{"formula": "unsupported (001) nanosheet comprising 2 cationic layers of orthorhombic Pca21-HfO2", "case": "polar axis: c, adsorbates: none, face labels: as-cut polarization", "xc": "r2SCAN+rVV10", "remark": "not checked against measurements; the film left that phase as it relaxed, and what it became depends on the search", "excess stress per face along the cell's 5.01 Å edge (positive if tensile) [N/m]": 0.61, "excess stress per face perpendicular to the cell's 5.01 Å edge (positive if tensile) [N/m]": 1.43, "magnitude of the shear excess stress per face along the cell's 5.01 Å edge [N/m]": 5.04}